DFT results

- amorphous SiO$_{2}$ with 4.1 OH/nm², reaction Mo(CO)6 → Mo(CO)5* + CO at a full inhibitor layer of butanoic acid (bound by nPrCOOH + OH* → C4H7O2* + H2O; 3.4 per nm²), less one molecule per cell,, 1.45 nm² cell, gas at 10 Pa: transition-state theory on HSE06-D3(BJ)//r2SCAN+rVV10 (remark: not checked against measurements; one patch of a glass that a learned potential made; the slab has a lower form; with estimated vibrations) log10 of the net rate per site in s⁻¹, ignoring competing reactions (150 °C) -8.2, log10 of the net rate per site in s⁻¹, ignoring competing reactions (250 °C) -6.7, log10 of the net rate per site in s⁻¹, ignoring competing reactions (350 °C) -5.7
- bare (0001) face of ruthenium, reaction HfCp2Cl2 → C10H9Cl2Hf* + H* (by C-H scission; HfCp2Cl2 = dichlorobis(cyclopentadienyl)hafnium) at a full inhibitor layer of butanethiol (bound by BuSH → C4H9S* + ½ H2; 5.7 per nm²), 1.57 nm² cell, gas at 10 Pa: transition-state theory on optB88-vdW//r2SCAN+rVV10 (remark: not checked against measurements; a surface atom is drawn up, over an unknown barrier; from a constrained structure, not a true saddle; the final products' energy is unknown; the inhibitors move aside, over an unknown barrier; with estimated vibrations) log10 of the net rate per site in s⁻¹, ignoring competing reactions (150 °C) -73.1, log10 of the net rate per site in s⁻¹, ignoring competing reactions (250 °C) -59.4, log10 of the net rate per site in s⁻¹, ignoring competing reactions (350 °C) -50.1
- bare (110) face of tungsten, reaction Mo(NtBu)2(NMe2)2 → Mo(NtBu)(NMe2)2* + NtBu* (Mo(NtBu)2(NMe2)2 = bis(tert-butylimido)bis(dimethylamido)molybdenum) at a full inhibitor layer of bis(dimethylamino)dimethylsilane (bound by SiMe2(NMe2)2 → SiC4H12N* + C2H6N*; 1.3 per nm²), 1.48 nm² cell, gas at 10 Pa: transition-state theory on rev-vdW-DF2//r2SCAN+rVV10 (remark: not checked against measurements; from a constrained structure, not a true saddle; the final products' energy is unknown; the inhibitors move aside, over an unknown barrier; with estimated vibrations) log10 of the net rate per site in s⁻¹, ignoring competing reactions (150 °C) -60.5, log10 of the net rate per site in s⁻¹, ignoring competing reactions (250 °C) -50.2, log10 of the net rate per site in s⁻¹, ignoring competing reactions (350 °C) -43.2
- a-Si$_{3}$N$_{4}$ with 4.3 NH$_{2}$/nm² and 4.3 NH/nm², reaction N-H* + Ta(NMe2)5 → N-Ta(NMe2)4* + HNMe2 (Ta(NMe2)5 = pentakis(dimethylamido)tantalum), 1.16 nm² cell, gas at 10 Pa: transition-state theory on optB88-vdW//r2SCAN+rVV10 (remark: r2SCAN+rVV10 missed its lab check on sticking probabilities; its edge-sharing tetrahedra may be unusually reactive; one patch of a glass that a learned potential made; the slab has a lower form) log10 of the net rate per site in s⁻¹, ignoring competing reactions (150 °C) 3.6, log10 of the net rate per site in s⁻¹, ignoring competing reactions (250 °C) 2.4, log10 of the net rate per site in s⁻¹, ignoring competing reactions (350 °C) 1.5, log10 of the net rate per site in s⁻¹, ignoring competing reactions (450 °C) 0.8
- amorphous Al$_{2}$O$_{3}$ with 7.2 OH/nm², reaction Mo(CO)6 → Mo(CO)5* + CO at a full inhibitor layer of butanoic acid (bound by nPrCOOH + OH* → C4H7O2* + H2O; 4.5 per nm²), less one molecule per cell,, 1.11 nm² cell, gas at 10 Pa: transition-state theory on r2SCAN+rVV10 (remark: not checked against measurements; an unconfirmed saddle; one patch of a glass that a learned potential made; the reference layer relaxed to a lower form; the slab has a lower form; with estimated vibrations) log10 of the net rate per site in s⁻¹, ignoring competing reactions (150 °C) -14.7, log10 of the net rate per site in s⁻¹, ignoring competing reactions (250 °C) -12.1, log10 of the net rate per site in s⁻¹, ignoring competing reactions (350 °C) -10.4
- bare TiN(100) surface, reaction MoO2Br2 → MoO2Br* + Br* at a full inhibitor layer of acetylacetone (enol) (bound by Hacac → C5H7O2* + ½ H2; 3.4 per nm²), less one molecule per cell,, 1.78 nm² cell, gas at 10 Pa: transition-state theory on rev-vdW-DF2//r2SCAN+rVV10 (remark: not checked against measurements; from a constrained structure, not a true saddle; the adsorbed precursor is ionized, so this holds only at about one per cell; the top may be a constrained point on the way into the layer; with estimated vibrations) log10 of the net rate per site in s⁻¹, ignoring competing reactions (250 °C) 3.8, log10 of the net rate per site in s⁻¹, ignoring competing reactions (400 °C) 3.0, log10 of the net rate per site in s⁻¹, ignoring competing reactions (550 °C) 2.5